r²SCAN gives H_i in a melt-quenched a-InGaZnO4 model, dT/dt = -3 K/ps during the quench (q = +1, hydroxyl with O–Ga = 1.84 Å and O–In = 2.12 Å, next O at 1.67 Å from H) (remark: a learned potential made the glass; this method's wavenumbers just missed their lab check) an O-H stretching mode frequency (harmonic) of 2966 cm^-1, a bond length d(O-H) of 1.004 Å and a net atomic charge of H from Bader analysis of 0.64 e.